DFT results

2H-molybdenum disulphide (space group P6$_3$/mmc), sulfur-site vacancy ($\mathrm{V_{S}}$), net magnetization 0 μB (q = 0), 1 μB (q = -1) by HISS (remark: may be a broken-symmetry spin state; this method missed its lab check) -> charge-state transition level (−/0) referenced to the VBM 0.53 eV, charge-state transition level (−/0) under the CBM 0.80 eV
Al$_3$N$_4$Y (space group Cm), aluminum-site lithium ($\mathrm{Li_{Al}}$), ordered alloy, Wyckoff position 2a, coordinated by 4 N at an average distance of 1.95 Å by DD-RSH-CAM -> charge-state transition level (2−/0) referenced to the VBM 2.04 eV, charge-state transition level (2−/0) under the CBM 2.22 eV